- zinc-blende Si0.5Ge0.5, complex formed by a H interstitial and a Sn dopant on a Ge site (H_i–Sn_Ge), an ordered alloy, charge -1, C3v symmetry: RPBE at r2SCAN's lattice (remark: the cell may be too small) H–Si bond length at the defect (64-site supercell, single k-point) 1.607 Å